First-principles data

cubic CaTiO3 (space group Pm-3m) / PBE / CBM effective mass 0.56 m₀